{"formula": "I-42d MgGeAs2(110) on I-42d ZnGeAs2(110)", "xc": "r²SCAN+rVV10 with HSE06 band edges", "valence offset (film less substrate) [eV]": -0.374, "conduction offset (film less substrate) [eV]": 0.118}
{"formula": "LiZnN (110)/InP (110) stack", "xc": "r²SCAN+rVV10 with HSE06 band edges", "valence offset (film less substrate) [eV]": -0.226, "conduction offset (film less substrate) [eV]": 0.291}
{"formula": "Pnma ThSe2(001) on P63/mmc MoSe2(0001)", "xc": "r²SCAN+rVV10 with HSE06 band edges", "valence offset (film less substrate) [eV]": 0.816, "conduction offset (film less substrate) [eV]": 0.465}
{"formula": "Pnma BaI2(100) on Cmcm Ta3N5(110)", "xc": "r²SCAN+rVV10 with HSE06 band edges", "valence offset (film less substrate) [eV]": -0.580, "conduction offset (film less substrate) [eV]": 1.08}
{"formula": "Rb3AuO (110)/GaAs (110) stack", "xc": "r²SCAN+rVV10 with HSE06 band edges", "valence offset (film less substrate) [eV]": 0.627, "conduction offset (film less substrate) [eV]": 0.294}
{"formula": "Fdd2 PdF4(110) on P63/mmc MoS2(0001), fit 2", "xc": "r²SCAN+rVV10 with HSE06 band edges", "valence offset (film less substrate) [eV]": -1.84, "conduction offset (film less substrate) [eV]": -0.328}
{"formula": "K2Pt (110)/Y2O3 (110) stack", "xc": "r²SCAN+rVV10 with HSE06 band edges", "valence offset (film less substrate) [eV]": 2.11, "conduction offset (film less substrate) [eV]": -1.74}
{"formula": "BiOCl (001)/Ge (100) stack", "xc": "r²SCAN+rVV10 with HSE06 band edges", "valence offset (film less substrate) [eV]": -3.66, "conduction offset (film less substrate) [eV]": -0.973}
{"formula": "orthorhombic SrZrO3 (010)/Ge (100) stack", "xc": "r²SCAN+rVV10 with HSE06 band edges", "valence offset (film less substrate) [eV]": -3.36, "conduction offset (film less substrate) [eV]": 1.27}
{"formula": "BaMoO4 (001)/NaCl (100) stack", "xc": "r²SCAN+rVV10 with HSE06 band edges", "valence offset (film less substrate) [eV]": -0.207, "conduction offset (film less substrate) [eV]": -1.37}
{"formula": "CaCl2 (010)/GaAs (100) stack", "xc": "r²SCAN+rVV10 with HSE06 band edges", "valence offset (film less substrate) [eV]": -3.66, "conduction offset (film less substrate) [eV]": 2.08}
{"formula": "P63/mmc InGaO3(10-12) on P21/c Ba3As14(001)", "xc": "r²SCAN+rVV10 with HSE06 band edges", "valence offset (film less substrate) [eV]": -2.52, "conduction offset (film less substrate) [eV]": -0.984}